Calculated properties

Formula	Space group	Method	Result	experiment
manganese aluminum	Pm-3m, cubic	HSE06 hybrid DFT	DOS within ~0.4 eV of E_F 0.322 states/eV per atom; spin polarization near the Fermi level -46.73 %; maximum spin magnetic moment on a single atom 3.732 μ_B	MnAl (τ, P4/mmm): ordered moment = 1.94 μB (for Mn)
beta-tungsten	-	v2-sregTM	DOS within ~0.4 eV of E_F 0.390 states/eV per atom	-